PBE0-D3(BJ)/SMD//B3LYP-D4 predicts that the aqueous cleavage of the Sc-O bond of Sc(OH)2(H2O)-OSi(OH)3 (a cluster model of a silicate of Sc) by HF with H3O⁺ (3 further explicit waters, etchant at 1 mol/L, its parts already together, a path on which the metal first binds the new group) (remark: this method missed its lab check; the metal has fewer neighbors than in many solids, so may react far more easily than its film; the metal may hold too few waters; ωB97M-V's barriers on metals are below measured ones; forms with a further bridge, which can be much lower, were left out) has a Gibbs free energy of activation ΔG‡ at 25 °C for the greatest climb from the reactants or any previously reached minimum of 54.3 kJ mol⁻¹ and a per-bond log10 TST rate (rate in s⁻¹) for 1 M preassociated etchant at T = 25 °C of 3.3.
optB86b-vdW on r2SCAN geometries predicts that a Ge substitutional on Al (Ge$_{Al}$) in Ti$_{2}$AlN (space group P6$_{3}$/mmc, #194) (remark: not checked against measurements) has a solution energy of Ge relative to bulk Ge and bulk Al of -0.28 eV.
r2SCAN molecular dynamics gives one impact of a neutral 25 eV O atom on amorphous SiO2 with 1.4 free OH per nm² (incident along the normal, aimed at a point 0.1 Å from the highest Si atom, on a line that passes 1.28 Å from O at the top and 1.96 Å from H 0.1 Å above the top, slab at 0 K, at the moment of the greatest force on the projectile) (remark: the total energy wasn't well conserved; one trajectory, not a mean; a learned potential made the glass) an E$_{kin}$ of the projectile of 3.63 eV.
DFT (r2SCAN) predicts that an H interstitial near the interface of pseudomorphic Al$_{0.5}$Ga$_{0.5}$N with GaN(0001) (5.1 Å from interface 2 toward the GaN bulk, N-polar GaN(000-1) in contact with Al$_{0.5}$Ga$_{0.5}$N, +1 charge state bonded to 1 N, -1 charge state bonded to 3 Ga) (remark: one site in one model; a metastable level in HSE06; the same calculation in HSE06 missed its lab check) has an energy of the 0/-1 transition level relative to the valence-band edge of GaN of 1.49 eV.
DFT (r2SCAN) predicts that an O atom (bonded to 1 In and 2 Ga; 3.32 Å from the defect) at an O vacancy (charge +2; the missing O was bonded to 3 Ga; nearest metals Ga at 2.1 Å, Ga at 2.4 Å, Ga at 2.5 Å, In at 3.2 Å and Ga at 3.3 Å) in amorphous InGaO_x (In/Ga = 1/2) (remark: not checked against measurements; a learned potential made the glass; without the cell's charged background, about 0.2 eV higher per unit of positive charge; with the core hole its sign may differ) has an O 1s binding energy shift in the initial-state approximation, relative to the O mean in the pristine film of 0.29 eV and an initial-state contribution to the O 1s binding energy shift, referenced to the same atom with no defect present of -0.17 eV.
HSE06-D3(BJ)//r2SCAN+rVV10 gives the etch step (*Ge)2GeCl2 + HCl(g) → (*Ge)GeCl3 + *GeH (HCl breaking the Ge-Ge back bond; once the site has reacted with 1 HCl) on Si$_{0.5}$Ge$_{0.5}$(100)-(2×1):Cl (one Cl per dimer atom) (central Ge, starting bonds to Cl/Cl/Ge/Ge = 2.17/2.18/2.45/2.46 Å, dissociation of the 2.46 Å bond, 1.22 nm² per cell) (remark: includes the strain of a crowded layer; its k-points omit Γ, so the gap may be too wide; one random arrangement of the alloy) a calculated HOMO–LUMO gap of the thin slab before the step, including surface states of 1.93 eV, an energy of the highest occupied state of the initial slab, referenced to vacuum of -6.62 eV, a pre-reaction lowest unoccupied energy level of the slab with respect to vacuum of -4.69 eV, a calculated E$_{g}$ of the thin slab at the TS, surface states included of 0.99 eV and a calculated bandgap of the thin slab with surface states in the adsorbed-product configuration of 2.07 eV.
RPBE + transition-state theory with a kT/h prefactor predicts that a Si dangling bond (backed by three Si, a centre of the Pb family) near the interface of SiO$_{2}$/Si(001) (model 3) (0.9 Å into the Si from interface 1, total charge 0, reaction: Si-H + HCl → Si-Cl + H2) (remark: one path at one site in one model; not checked against measurements) has a log10 of the ZPE-corrected forward rate constant in s⁻¹ at 125 °C of 3.5, a log10 of the ZPE-corrected forward rate constant in s⁻¹ at 400 °C of 7.6, a log10 of the ZPE-corrected reverse rate constant in s⁻¹ at 125 °C of -6.9 and a log10 of the ZPE-corrected reverse rate constant in s⁻¹ at 400 °C of 1.4.
hybrid DFT (HSE06) gives an extra carbon atom in an interstitial position near the SiO$_{2}$/SiC(11-20) boundary (4H polytype) (0.7 Å into the 4H-SiC from interface 2, bonded to 1 C + 3 Si at charge +2, bonded to 1 C + 3 Si at charge -2, Fermi level at the VBM of 4H-SiC, against graphite) (remark: one site in one model; not converged with the cell's size; its depth differs with its charge; not checked against measurements) a defect formation energy in charge state +2 of 0.18 eV.